RbAuCl4 [C2/c, #15], Cd substituting for Au, 1 in every 6 substituted by HSE06 → unit cell dimension a 12.81 Å, b-axis length 6.005 Å, c 10.21 Å, average nearest-neighbor distance at the 4-coordinate dopant site 2.429 Å, relative change in mean atomic volume 0.069 %
PdAu [C2/m, #12], Zn substituting for Au, 1 in every 18 substituted by HSE06 → average DOS within approximately ±0.4 eV of the Fermi level 0.404 states/eV per atom
MnAu12Ag3 [P4/mmm, #123], Cu substituting for Ag (site 1 of 2), 1 in every 6 substituted by r2SCAN → average DOS within approximately ±0.4 eV of the Fermi level 0.299 states/eV per atom, spin polarisation in the vicinity of the Fermi level -7.06 %, total spin magnetic moment of the cell 9.223 Bohr magnetons, maximum local spin moment 4.464 Bohr magnetons
La2Co5B4 [Fmmm, #69], Pt substituting for Co (site 1 of 3), 1 in every 15 substituted by r2SCAN → ΔE_sub -0.9 eV
Ti3S4Te2 [C2/m, #12] by vdW-DF3-opt1 → ΔE_f -1.2 eV per atom
Ti2Ni3Cu3 [R32, #155], (10-10) facet, d_slab = 5.9 Å by HISS → average DOS within approximately ±0.2 eV of the Fermi level 0.461 states/eV per atom
BiFeO3 [R-3], Sb substituting for Bi, 1 in 8 by PBEsol+DMFT → max. long-lived d moment (PM state) 4.674 Bohr magnetons, instantaneous d-shell moment (maximum over sites) 4.706 Bohr magnetons
Au2Al [Pnma, #62], (0 0 1) facet, d_slab = 17.7 Å by HSEsol (remark: doubtful: it includes the strain energy of another functional's geometry) → surface formation energy 1.5 J m⁻²
InMnI3 [C2/m, #12], (1 1 0) facet, d_slab = 8.5 Å by HSE06 (remark: not the ground state) → maximum local spin moment 4.489 Bohr magnetons
La4Fe4Si3Ge5 [Cm, #8] by r2SCAN → average DOS within approximately ±0.4 eV of the Fermi level 0.524 states/eV per atom, mixing energy relative to LaFeSi2 and LaFeGe2 in the P21/m structure -10.39 meV/atom
MnRuCoSn [F-43m, #216] by HSE06 → calculated bandgap 0.0 eV
LaCrF6 [Fm-3m], Cl substituting for F, 1 in 24 by HSE06 → calculated largest energy gap near the Fermi level 5.338 eV, calculated energy gap between occupied and unoccupied states 5.338 eV, total spin magnetic moment of the cell 12 Bohr magnetons, maximum local spin moment 2.572 Bohr magnetons
Pd6AgAlGa [Fmm2, #42] by MS2 → average DOS within approximately ±0.4 eV of the Fermi level 0.377 states/eV per atom
TiMnCu4Ga2 [P4/mmm, #123] by r2SCAN → unit cell dimension a 4.236 Å, c 5.872 Å, density 7.822 g/cm^3, nearest-neighbor distance averaged over all atoms 2.574 Å, mean interatomic distance between titanium and its 14 nearest neighbouring atoms 2.751 Å
MnFeCoNi [P3m1, #156], (11-20) facet, d_slab = 6.1 Å by r2SCAN → magnetic moment per atom 2.4 Bohr magnetons per atom
Y4ScSe7 [Cm, #8], neutral Y vacancy defect (site 2 of 4), 36-atom supercell, referenced to the pure elements by r2SCAN+D3(BJ)-ATM (remark: doubtful: it includes the strain energy of another functional's geometry) → formation energy 3.0 eV